Simulation summary

compound, symmetry, theory, CIELAB lightness L*, CIELAB a*, b* coordinate in CIELAB colour space, CIELAB chroma
Zr3Mg, "I4/mmm, #139", DFT (r2SCAN), 81, -2, 3, 4
AlSc, "Pbam, #55", DFT (r2SCAN), 79, 1, 0.00, 1